We ran DFT-LDA on Cu5O6Pb2 (space group P-31m) and found that its heat of formation is -0.79 eV per atom. When Ga3NP2 (space group P3m1) is calculated with revPBE, the heat of formation is -0.25 eV per atom. When ordered Al0.25In0.75As (space group Cm) is calculated with r²SCAN (remark: doubtful), the heat of formation is -0.43 eV per atom. When CGeSiSn (space group P3m1) is calculated with MACE-MPA-0 (machine-learned potential), the heat of formation is 0.40 eV per atom. We ran MACE-MPA-0 (machine-learned potential) on Ag2PbSi (space group P63/mmc) and found that its heat of formation is 0.53 eV per atom. We ran GGA-PBE on Li3NbO12Te4 (space group P1) and found that its heat of formation is -1.58 eV per atom. We ran PBE+D3 on LiSbSe2 (space group Cm) (remark: doubtful: it includes the strain energy of another functional's geometry) and found that its heat of formation is -0.66 eV per atom. We ran GGA-PBE on Sr2HfTiO6 (space group P4/mmm) and found that its heat of formation is -3.36 eV per atom. We ran DFT-LDA on ordered Pd2Ge0.5Si0.5 (space group P-6m2) (remark: doubtful: it includes the strain energy of another functional's geometry) and found that its heat of formation is -0.49 eV per atom. We ran SevenNet-0 (machine-learned potential) on CsKOs4O12 (space group I-4m2) (remark: doubtful) and found that its heat of formation is -1.23 eV per atom. When ordered InP0.8As0.2 (space group R3m) is calculated with DFT-LDA, the heat of formation is -0.21 eV per atom. When ordered NbAs0.25P0.75 (space group Cc) (Cc site ordering, fraction of unlike pairs = 38%) is calculated with PET-MAD-S 1.6 (machine-learned potential), the heat of formation is -1.03 eV per atom. When FeMnNiPt (space group P4mm) is calculated with MACE-MPA-0 (machine-learned potential) (remark: not the ground state), the heat of formation is -0.11 eV per atom. We ran MACE-MPA-0 (machine-learned potential) on Hf2NbN3 (space group Immm) and found that its heat of formation is -1.55 eV per atom. When CdMgSe10Sn8 (space group P3m1) is calculated with r²SCAN, the heat of formation is -0.40 eV per atom. We ran rev-vdW-DF2 on CuO4Sn3 (space group P4mm) and found that its heat of formation is -1.21 eV per atom.